## BaTcO3 (Pm-3m)
DFT-r2SCAN results
calculated band gap: 1.45 eV

## Mn₈Rh₇Cu (Pm-3m)
r2SCAN+rVV10 results
calculated band gap: 0.00 eV